r2SCAN with HSE06 band edges predicts that Cu$_{\mathrm{Ti}}$ in rutile titanium dioxide [P4$_2$/mnm] (remark: less sure for a partly filled d or f shell; the host's gap is unsure; this method missed its lab check) has a transition level above valence band (-1/-2) of 1.37 eV, a transition level below conduction band (-1/-2) of 2.00 eV, a transition level above valence band (-2/-3) of 2.41 eV and a transition level below conduction band (-2/-3) of 0.97 eV.
DD-r2SCAN predicts that interstitial F in monoclinic ZrO2 [P21/c] (net spin 2 μB at charge +1 and 1 μB at charge 0, in a metastable form at charge 0) (remark: the same atoms are lower as another defect; the host itself traps this carrier about as well) has a transition level above valence band (+1/0) of 1.08 eV and a transition level below conduction band (+1/0) of 4.93 eV.
DD-r2SCAN predicts that a vacancy of Hf in HfSiO4 [I41/amd] (net spin 1 μB at charge -1 and 0 μB at charge -2) (remark: one charge is never the lowest (negative U)) has a transition level above valence band (-1/-2) of 2.39 eV and a transition level below conduction band (-1/-2) of 6.19 eV.
G0W0@r2SCAN + r2SCAN relaxation energies predicts that N$_{\mathrm{O}}$ in bromellite (beryllium oxide) (remark: the host's gap may be too narrow; not converged with the cell's size; not checked against measurements) has a transition level above valence band (0/-1) of 3.49 eV.
G0W0@r2SCAN + r2SCAN+rVV10 relaxation energies predicts that Cd on W's site in 2H-WS2 [P63/mmc] (remark: not converged with the cell's size; not checked against measurements) has a transition level above valence band (0/-1) of 0.34 eV.
r2SCAN+rVV10 with HSE06 band edges gives O$_{\mathrm{i}}$ in GeAsSe [Pnna] (remark: a lower state may be missing) a transition level above valence band (0/-2) of 1.92 eV and a transition level below conduction band (0/-2) of 0.35 eV.
r2SCAN predicts that oxygen interstitial defect in amorphous In-Ga-Zn oxide of metal composition In:Ga:Zn = 3:2:1 (site that at defect charge 0 hosts a peroxo group, with two O–In bonds of 2.12 and 2.18 Å from one O and two of 2.19 and 2.25 Å from the other) (remark: a learned potential made the glass; not checked against measurements, and a related check on crystals missed; one site in one model) has a transition level above valence band (0/-2) of 0.84 eV.
G0W0@r2SCAN + r2SCAN relaxation energies gives a substitutional Bi impurity at the Al site in CuAu-ordered GaAlAs2 [No. 115] (an ordered alloy) (remark: spin-orbit coupling matters here, and is left out; not converged with the cell's size; not checked against measurements) a transition level above valence band (+2/+1) of 0.49 eV and a transition level above valence band (+1/0) of 1.04 eV.
DD-r2SCAN gives Cr on In's site in bixbyite In2O3 [Ia-3] (on the In site with 6 O neighbours at a mean 2.19 Å, net spin 2 μB at charge +1 and 3 μB at charge 0, in a metastable form at charge 0) a transition level above valence band (+1/0) of 1.69 eV and a transition level below conduction band (+1/0) of 1.83 eV.
G0W0@r2SCAN + r2SCAN relaxation energies gives As$_{\mathrm{i}}$ in o-hafnium oxide [Pca2$_1$] (remark: a lower state may be missing; the host's gap may be too narrow; not converged with the cell's size; not checked against measurements) a transition level above valence band (+1/-1) of 3.84 eV.
DD-r2SCAN predicts that interstitial Si in beta-Si3N4 [P63/m] (in its lowest form at each charge) (remark: the spin is unsure; not checked against measurements) has a transition level above valence band (+1/0) of 4.20 eV, a pressure coefficient of the transition level's height above the valence band (+1/0) of 6 meV/GPa and a pressure coefficient of the transition level's depth below the conduction band (+1/0) of 8 meV/GPa.
HSE06 predicts that V$_{\mathrm{Zn}}$ in IGZO [P2/m] (no cation disorder, net spin moment per supercell 1 μB in charge state -1 and 0 μB in charge state -2) (remark: one charge is never the lowest (negative U)) has a transition level above valence band (-1/-2) of 1.13 eV and a transition level below conduction band (-1/-2) of 1.89 eV.
dielectric-dependent range-separated hybrid r2SCAN gives Re on Mo's site in free-standing monolayer 2H-MoS2 (remark: depends on the cell's size; such values missed their lab check) a transition level above valence band (+1/0) of 1.84 eV, a transition level below conduction band (+1/0) of 0.91 eV and a transition level relative to the vacuum level (+1/0) of -4.82 eV.
dielectric-dependent range-separated hybrid r2SCAN gives substitutional Re on the W site with an adjacent H adatom in freestanding single-layer 2H-WSe$_2$ (remark: the same atoms are lower as another defect; such values missed their lab check) a transition level above valence band (0/-1) of 2.46 eV, a transition level below conduction band (0/-1) of 0.12 eV and a transition level relative to the vacuum level (0/-1) of -3.31 eV.
r2SCAN with HSE06 band edges gives W$_{\mathrm{i}}$ in c-boron arsenide (remark: a lower state may be missing; spin-orbit coupling matters here, and is left out; less sure for a partly filled d or f shell) a transition level above valence band (+1/0) of 0.70 eV and a transition level below conduction band (+1/0) of 1.13 eV.
r2SCAN+rVV10 gives free-standing single layer of 1T-ZrS$_2$ with one adsorbed fluorine atom (remark: the same atoms are lower as another defect; such values missed their lab check) a transition level above valence band (+1/-1) of 0.08 eV, a transition level below conduction band (+1/-1) of 1.46 eV and a transition level relative to the vacuum level (+1/-1) of -6.72 eV.
HSE06 + a hydrogenic model with r2SCAN's band mass predicts that interstitial Al in diamond cubic Si [Fd-3m] (remark: a lower state may be missing; this method missed its lab check) has a transition level above valence band (+1/0) of 1.11 eV and a transition level below conduction band (+1/0) of 0.03 eV. In the lab, Si (Fd-3m) shows a defect level above the valence band of 0.17 eV (for Al, donor, interstitial, after irradiation).
r2SCAN with HSE06 band edges gives Ge$_{\mathrm{C}}$ in 3C-silicon carbide [F-43m] a transition level above valence band (+1/0) of 0.66 eV and a transition level below conduction band (+1/0) of 1.57 eV.
DD-PBE0 on r2SCAN geometries gives an extra magnesium atom in a bond-switched, ordinary-density glassy SiO$_2$ model (cell average, taking the minimum-energy configuration from each cell) (remark: not checked against measurements; the glass is a bond-switching model) a transition level above valence band (+2/0) of 6.36 eV.
DD-RSH-CAM + a hydrogenic model with r2SCAN's band mass gives Hf$_{\mathrm{Ga}}$ in monoclinic gallium oxide (4i site, CN = 6 (O), mean d = 2.00 Å) (remark: spin-orbit coupling matters here, and is left out; less sure for a partly filled d or f shell; the host's gap may be too wide; this method missed its lab check) a transition level above valence band (+1/0) of 5.71 eV and a transition level below conduction band (+1/0) of 0.03 eV.
DD-PBE0 on r2SCAN geometries predicts that interstitial Al in amorphous La$_2$Si$_2$O$_7$ (cell average, taking the minimum-energy configuration from each cell) (remark: not checked against measurements; a learned potential made the glass) has a transition level above valence band (+3/+1) of 5.09 eV.
DD-r2SCAN predicts that Hg$_{\mathrm{Si}}$ in zinc-blende Si$_{0.5}$Ge$_{0.5}$ (ordered alloy, ground-state structure in each charge state) (remark: not checked against measurements) has a transition level above valence band (-1/-2) of 0.63 eV, a pressure coefficient of the transition level's height above the valence band (-1/-2) of 3 meV/GPa and a pressure coefficient of the transition level's depth below the conduction band (-1/-2) of -19 meV/GPa.
dielectric-dependent range-separated hybrid r2SCAN predicts that an adatom of Sn on free-standing monolayer 1T-SnS2 (remark: depends on the cell's size; such values missed their lab check) has a transition level above valence band (+1/0) of 2.23 eV, a transition level below conduction band (+1/0) of 1.35 eV and a transition level relative to the vacuum level (+1/0) of -5.79 eV.
r2SCAN predicts that N$_{\mathrm{O}}$ in α-quartz silica [P3$_2$21] (ground-state structure at each charge state q) (remark: not checked against measurements) has a transition level above valence band (0/-1) of 2.90 eV, a pressure coefficient of the transition level's height above the valence band (0/-1) of 9 meV/GPa and a pressure coefficient of the transition level's depth below the conduction band (0/-1) of 84 meV/GPa.